## MoPt2-type Ni2V, +2% uniaxial strain along [001]
vdW-DF3-opt2 results
calculated E_gap: 0.00 eV